PET-OMAD-S (machine-learned potential) predicts that Cs₂CoS₂F (P-3m1) (uniaxial [0001] strain of +2.25%) has an energy relative to the unstrained structure of 3.069 meV/atom and a uniaxial stress (tension positive) of 2.097 GPa. DFT-PBEsol predicts that GaAl₂N₃ (I4/mmm) (biaxial ε_∥ = -0.8%, (001) plane) has an energy relative to the unstrained structure of 1.656 meV/atom and a mean in-plane stress (negative in compression) of -3.746 GPa. optPBE-vdW predicts that InGaZnO₄ (R3m) (uniaxial [11-20] strain of -3%) has an energy relative to the unstrained structure of 5.503 meV/atom and a uniaxial stress (tension positive) of -4.801 GPa. MACE-MPA-0 (machine-learned potential) predicts that In₂BNP₂ (Cm) (uniaxial [001] strain of -0.75%) has an energy relative to the unstrained structure of 0.144 meV/atom and a uniaxial stress (tension positive) of -0.346 GPa. SevenNet-0+D3(BJ) (machine-learned potential) gives In2Al3N5 (R3m) (+2% biaxial strain in the (0001) plane) an energy relative to the unstrained structure of 10.98 meV/atom and a mean in-plane stress (negative in compression) of 6.853 GPa. PET-OMat-S+D3(BJ) (machine-learned potential) predicts that ScAlN₂ (P-4m2) (biaxial ε_∥ = +2%, (001) plane) has an energy relative to the unstrained structure of 5.367 meV/atom and a mean in-plane stress (negative in compression) of 3.291 GPa. SevenNet-0 (machine-learned potential) predicts that Al2GeSe (I-42d) (+1% biaxial strain in the (001) plane) has an energy relative to the unstrained structure of 0.884 meV/atom and a mean in-plane stress (negative in compression) of 0.595 GPa. DFT (r2SCAN) gives BaSe₃ (P-42₁m) (uniaxial [100] strain of +3.6%) an energy relative to the unstrained structure of 3.807 meV/atom and a uniaxial stress (tension positive) of 1.142 GPa. SevenNet-l3i5 (machine-learned potential) gives Sr₂AsCl (R-3m) (biaxial ε_∥ = +2%, (0001) plane) an energy relative to the unstrained structure of 3.988 meV/atom and a mean in-plane stress (negative in compression) of 0.995 GPa. r²SCAN+SOC gives MgAg2Cu (I4/mmm) (+2.4% biaxial strain in the (110) plane) (remark: doubtful) an energy relative to the unstrained structure of 8.079 meV/atom. r²SCAN+D3(BJ)-ATM predicts that Zn₂Ge₂P₂SbAs (P1) (under biaxial strain of +2.4% in the (001) plane, other dimensions fixed) has an energy relative to the unstrained structure of 12.48 meV/atom and a mean in-plane stress (negative in compression) of 3.558 GPa. PET-OMAD-S (machine-learned potential) predicts that InAlMo₂O₈ (P-3m1) (biaxial ε_∥ = +1%, (0001) plane) has an energy relative to the unstrained structure of 1.615 meV/atom and a mean in-plane stress (negative in compression) of 1.603 GPa. optB88-vdW predicts that Cs₃TlF₄ (R3m) (biaxial ε_∥ = -2%, (0001) plane) has an energy relative to the unstrained structure of 2.263 meV/atom and a mean in-plane stress (negative in compression) of -0.721 GPa. rMS-RPBEl predicts that W₂GaC (R3m) (biaxial ε_∥ = +2.4%, (0001) plane) (remark: doubtful) has an energy relative to the unstrained structure of 8.916 meV/atom. DFT (r2SCAN) gives wurtzite ZnS (biaxial ε_∥ = +1%, (10-10) plane) an energy relative to the unstrained structure of 1.579 meV/atom and a mean in-plane stress (negative in compression) of 1.423 GPa. DFT (r2SCAN) predicts that AlB₂N₃ (P6₃mc) (under biaxial strain of -1.5% in the (0001) plane, other dimensions fixed) has an energy relative to the unstrained structure of 8.389 meV/atom and a mean in-plane stress (negative in compression) of -11.83 GPa.